Cu2O(100) model of Cu native oxide (5.6 bridging OH nm⁻²) compared with the methylated amorphous SiO2 model of SiOCH (2.8 Si-CH3 nm⁻², 1.4 OH nm⁻²), initial uptake of bis(ethylcyclopentadienyl)ruthenium after the inhibitor bis(dimethylamino)dimethylsilane (100 Pa; a layer with a one-molecule gap in each cell wherever it stays, which leaves SiOCH with none), p_precursor = 10 Pa by transition-state theory on r²SCAN+rVV10 (no better than guessing on published processes) (remark: this method missed its lab check on sticking probabilities; first steps on ideal surfaces, not a film's selectivity; one patch of a glass that a learned potential made; the slab may have a lower form; this approach missed its lab check on selectivity; uptake on SiOCH may be too high; uptake on oxidised Cu is rough) -> log10 of the uptake rate on oxidised Cu over that on SiOCH (250 °C) 11.5, log10 of the uptake rate on oxidised Cu over that on SiOCH (350 °C) 8.9
Si_ad on free-standing ML 2H-MoTe2 by rev-vdW-DF2 (remark: the same atoms are lower as another defect; such values missed their lab check) -> transition level above valence band (0/-1) 1.40 eV, transition level below conduction band (0/-1) -0.29 eV, transition level relative to the vacuum level (0/-1) -3.68 eV, transition level above valence band (-1/-2) 1.75 eV, transition level below conduction band (-1/-2) -0.64 eV, transition level relative to the vacuum level (-1/-2) -3.33 eV
amorphous Al2SiO5, reaction Si-O + NH3 → Si-NH2 + H-O of one molecule with one Si-O bond, at one 1.61 Å bond picked as typical, with the attacked Si bonded to 4 O, and the leaving O to 1 Si and 1 Al at an angle of 150° to the bond by transition-state theory on r²SCAN+rVV10 (remark: not checked against measurements; a learned potential made the glass; other bonds change too; may be several orders of magnitude too high; the search is unsure in glasses with a metal; the highest of 2 saddles; includes the molecule's move from another atom, where it may react more easily; the attacked bond doesn't fully break; a higher saddle may lie on the way; no tunnelling or back reaction) -> log10 of the rate constant in s⁻¹ (once the molecule is beside the bond, 25 °C) -3.7
Ru(0001)-(2×2) with 0.25 ML of O in hcp sites, Si atom (in H4NSi3; bonded to 2 H and N, and to Ru of the surface) of reacted trisilylamine (split into H4NSi3 (on O and Ru) and 5 × H (on Ru)), adsorbed at a surface density of 0.99 × 10¹⁴ per cm² by r²SCAN+rVV10 (remark: other products may be lower) -> bond length Si-H 1.49 Å, bond length Si-N 1.78 Å, bond length Si-Ru (to the surface) 2.38 Å, height above the adsorbate-free surface's top heavy atom 1.1 Å
initial complex of TaCl5 with SiH(CH3)3 on the gas-phase ligand-exchange pathway to TaHCl4 + SiCl(CH3)3, spin singlet by ωB97M-V//ωB97X-D3(BJ) (remark: not checked against measurements) -> enthalpy at 298 K relative to the separated reactants -46.1 kJ/mol
the gas-phase reaction [InCl2(OMe)]2 → 2 InCl2(OMe) by a collision-limit estimate on PBE0-D3(BJ) (remark: not checked against measurements) -> log10 of an upper bound on the high-pressure rate constant in s⁻¹ (200 °C) -4.6, log10 of an upper bound on the high-pressure rate constant in s⁻¹ (300 °C) -0.2, log10 of an upper bound on the high-pressure rate constant in s⁻¹ (400 °C) 2.8
the transition state of the gas-phase silylation SnCl4 + Si2H6 → Sn(SiH3)Cl3 + SiH3Cl, singlet path by ωB97X-D3(BJ) -> Si-Cl distance (forming bond) 2.46 Å, Si-Cl Mayer bond order (forming bond) 0.53
amorphous InGaZnO4 (cooled at 270 K/ps), Ga atom (bonded to 4 O; 3.24 Å from the defect) at an O vacancy holding two H (charge +2; as one H on metal and a hydroxyl; the missing O was bonded to 2 In and 2 Ga; nearest metals Ga at 1.8 Å, In at 2.0 Å, Ga at 2.4 Å, In at 2.6 Å and In at 3.7 Å) by r2SCAN (remark: such values missed their lab check; a learned potential made the glass) -> quadrupole coupling C_Q of ⁷¹Ga -11.3 MHz, field-gradient asymmetry η 0.83
zinc-blende GeSi (F-43m), Br on Ge's site by HSE06 (remark: a charge may not be stable) -> highest stable charge 2 e, lowest stable charge -1 e
rutile SnO2, In_Sn–Sb_Sn center, charge 0, atom: O with 1 Sb at 1.96 Å, 1 Sn at 2.06 Å and 1 In at 2.19 Å, 2.0 Å from the defect by r²SCAN ΔSCF (remark: such values missed their lab check) -> core-level O 1s binding-energy shift (relative to the perfect crystal) 0.05 eV, initial-state part of the O 1s shift (relative to the perfect crystal) 0.05 eV, final-state (screening) part of the O 1s shift (relative to the perfect crystal) 0.00 eV
decomposition of adsorbed SiH3SiH2 to adsorbed SiH3 and adsorbed SiH2 on Co/Si-terminated CoSi(100) by optB88-vdW//rev-vdW-DF2 (remark: not checked against measurements) -> reaction energy (each species adsorbed separately) 0.35 eV
CCHCHCO adsorbate on Ir(211) by rev-vdW-DF2 -> net Bader charge on the adsorbate -0.61 e, work function change on adsorption (one adsorbate per 1.09 nm²) -0.47 eV, highest harmonic wavenumber of the adsorbate 3100 cm-1
HfZrO4 (Pc, #7), C_O–V_O center, polar orthorhombic phase, alternating Hf and Zr (001) planes, charge state 0, at the O site coordinated by 2 Zr (2.03–2.16 Å) and 1 Hf (2.13 Å) and the O site coordinated by 2 Zr (2.04–2.16 Å) and 1 Hf (2.13 Å) by r2SCAN (remark: such values missed their lab check) -> initial-state O 1s binding-energy shift from the perfect crystal (one atom 3.2 Å from the defect's centre) 0.09 eV, initial-state O 1s binding-energy shift from the perfect crystal (one atom 3.3 Å from the defect's centre) 0.31 eV, initial-state O 1s binding-energy shift from the perfect crystal (one atom 3.5 Å from the defect's centre) 0.14 eV, initial-state O 1s binding-energy shift from the perfect crystal (one atom 3.7 Å from the defect's centre) 0.04 eV, initial-state O 1s binding-energy shift from the perfect crystal (one atom 3.8 Å from the defect's centre) 0.31 eV, initial-state O 1s binding-energy shift from the perfect crystal (one atom 5.2 Å from the defect's centre) 0.30 eV
reaction Ni(dmap)2(g) + 2/3 Si3H8(g) → NiSi2(s) + 2 CH3N(CH3)CH2C(CH3)O(g) + 11/3 H2(g), dmap: 1-dimethylamino-2-propoxide by CCSD(T) with measured sublimation enthalpies and rev-vdW-DF2's formation energy of the solid -> reaction enthalpy at 298 K -0.33 eV
Mg-substituted GaN (P63mc, Ga-site dopant fraction 2.78%, dopant concentration 1.2×10²¹ cm⁻³), periodic dopants in the neutral charge state, lattice vectors of the r2SCAN-relaxed undoped host, spin-orbit effects omitted by LAK on r²SCAN geometries (remark: the same calculation in HSE06 missed its lab check) -> rise of the absorption edge 0.279 eV, optical effective mass of the holes 1.63 m_e, unscreened plasma energy 1.02 eV
polar orthorhombic (Pca21) HfO2 with Al on 6.25% of the cation sites and Ta on 6.25% of the cation sites, (001) film at 0% biaxial strain, one quasi-random Hf28Al2Ta2O64 cell, single domain, axis 1 the long one and 3 along the polarization as counted from fluorite by LDA (remark: not checked against measurements) -> elastic constant C11 392 GPa, elastic constant C22 409 GPa, elastic constant C33 405 GPa, elastic constant C23 139 GPa, elastic constant C13 121 GPa, elastic constant C12 153 GPa
bare TiN(100), reaction [C5H8O2]H* + RuO4 → [C5H8O2]ORuO2(OH)* at a full inhibitor layer of pivalic acid (bound by tBuCOOH → C5H9O2* + ½ H2; 3.9 per nm²), 1.78 nm² cell by optB88-vdW//r²SCAN+rVV10 (remark: not checked against measurements; an unconfirmed saddle; its electronic state is in doubt; the adsorbed precursor is ionized, so this holds only at about one per cell; the reference layer relaxed to a lower form) -> activation barrier (from the adsorbed state) 1.54 eV
Sc3Cu4Si4 (Immm, #71), structure optimized with r2SCAN, axes chosen so that c > b > a by r2SCAN -> ballistic conductance per area (across the (001) plane) 0.184 ×10¹⁵ S/m², ballistic conductance per area (across the (100) plane) 0.307 ×10¹⁵ S/m², ballistic conductance per area (across the (010) plane) 0.264 ×10¹⁵ S/m², ballistic conductance per area (across the (110) plane) 0.315 ×10¹⁵ S/m², ballistic conductance per area (across the (101) plane) 0.299 ×10¹⁵ S/m², ballistic conductance per area (across the (011) plane) 0.262 ×10¹⁵ S/m²
WO2Cl adsorbed on W(110) by rev-vdW-DF2 -> zero-point energy change on adsorption 0.02 eV, net Bader charge on the adsorbate -1.47 e, work function change on adsorption (one adsorbate per 1.14 nm²) 0.35 eV, highest harmonic wavenumber of the adsorbate 701 cm-1
aqueous [In(C2H7O7P2)(H2O)4]²⁺, octahedral, singlet, ligand bound by 2 phosphoryl O, protonated at alcohol O and phosphoryl O ×3; ligand, in any protonation state: 1-hydroxyethane-1,1-diphosphonate by B3LYP-D4/C-PCM with no outer waters -> highest harmonic wavenumber 3789 cm-1
gas-phase dissociation GeMe2(SiH3) → GeMe2 + SiH3 by ωB97M-V//ωB97X-D3(BJ) (remark: not checked against measurements; a structure keeps a stray imaginary mode) -> bond dissociation energy at 0 K 1.87 eV
amorphous carbon-doped silicon oxide (SiCOH) with a methyl/Si molar ratio of one third (represented by Si30C10O55H30), one Ne atom by transition-state theory on rev-vdW-DF2 on r²SCAN+rVV10 geometries (remark: not checked against measurements; the glass is a bond-switching model; uncertain by an order of magnitude or more; a real film may be far more permeable) -> log10 of the permeability in mol/(m s Pa) (dilute gas, 25 °C, median over 5 cells) -17.1, log10 of the permeability in mol/(m s Pa) (dilute gas, 200 °C, median over 5 cells) -15.7, log10 of the permeability in mol/(m s Pa) (dilute gas, 400 °C, median over 5 cells) -14.9
molybdenite (MoS2) (P63/mmc, #194), Ag_Mo by HSE06 (remark: this charge state isn't settled) -> distance from the Ag atom to its nearest neighbour, S (charge -5) 2.52 Å, displacement of the Ag atom from the lattice site (charge -5) 0.24 Å
dissociation step Mo(NH2)(HF)(ad) → Mo(NH2)(ad) + HF(ad) on β-Mo2N(001) with mixed Mo/N termination by optB88-vdW//rev-vdW-DF2 (remark: the same calculation in rev-vdW-DF2 missed its lab check; only an estimate, as no saddle converged) -> activation barrier from the adsorbed reactant 0.30 eV